Calculated properties

formula & case & functional & remark & result \\
\hline
β-Si3N4(0001) with surface densities of 6.0 nm⁻² for NH2 and 6.0 nm⁻² for NH & band of the antisymmetric N-H stretch of NH2 bonded to Si (one mode per cell) at the reacting site before the step N-MoF5* + NH3 → N-MoF4(NH2)* + HF (earlier: MoF6 binds at N-H and loses F as HF; one surface proton had also moved), lateral cell size 1.5 nm² & r2SCAN+rVV10 & not checked against measurements & IR band intensity per simulation cell (electric field along the surface normal) 0.2 km/mol \\
hydroxylated (-111) face of monoclinic-phase HfO2 with singly coordinated OH at 2.3 nm⁻² and bridging OH at 2.3 nm⁻² & band of the bend of OH bonded to two Hf (the 2nd highest in wavenumber of 3 such; one mode per cell) at the reacting site after the step OH* + EtSH → SEt* + H2O, lateral cell size 1.3 nm² & rev-vdW-DF2 & not checked against measurements; the product may have lower forms & IR band intensity per simulation cell (electric field along the surface normal) 16 km/mol \\
otherwise H-terminated Si(110) & band of the bend of SiH bonded to three Si (6 modes per cell) at the reacting site before the step SiH2Cl* → SiH* + HCl(g) (at two bonded surface atoms (Si-SiH2Cl and Si-H)), lateral cell size 1.3 nm² & rev-vdW-DF2 & not checked against measurements & IR band intensity per simulation cell (electric field along the surface normal) 3.3 km/mol \\
α-cristobalite SiO2(101) with a single-silanol density of 4.9 nm⁻² & band of the C-C stretch of CH bonded to two C and Ru (mixed with the bend of CH bonded to two C and Ru; the lower in wavenumber of 2 such; 2 modes per cell) at the reacting site after the step O-H* + Ru(EtCp)(dmpd) → O-Ru(EtCp)* + Hdmpd (dmpd = 2,4-dimethylpentadienyl), lateral cell size 1.6 nm² & r2SCAN+rVV10 & not checked against measurements; the product may have lower forms & IR band intensity per simulation cell (electric field along the surface normal) 0.4 km/mol \\
Si0.5Ge0.5(100)-(2×1):H (one H bonded to each dimer atom) & band of the bend of SiH bonded to two Ge and Si (2 modes per cell) at the reacting site before the step Si-H* + MoO2Cl2 → Si-MoO2Cl* + HCl, lateral cell size 1.2 nm² & GGA-PBEsol & not checked against measurements; one random arrangement of the alloy; rough, from few k-points & IR intensity per cell summed over both in-plane directions 670 km/mol \\
Ge(100)-(2×1), with one OH and one H on each dimer, and every OH on the same side of the row & band of the skeletal bend at Mo bonded to Cl and three O (mixed with the skeletal bend at Ge bonded to three Ge and O; the lower in wavenumber of 2 such; one mode per cell) at the reacting site after the step O-H* + MoO2Cl2 → O-MoO2Cl* + HCl, 1.3 nm² cell & GGA-PBEsol & not checked against measurements; the product may have lower forms & IR band intensity per simulation cell (electric field along the surface normal) 0.3 km/mol \\
hydroxylated α-Al2O3(0001), with 15.3 bridging OH per nm² & band of the antisymmetric C-H stretch of CH3 bonded to Si (4 modes per cell) at the reacting site after the step O-H* + SiMe2(NMe2)2 → O-SiMe2(NMe2)* + HNMe2, 1.4 nm² cell & rev-vdW-DF2 & not checked against measurements; the product may have lower forms & IR band intensity per simulation cell (electric field along the surface normal) 4.5 km/mol \\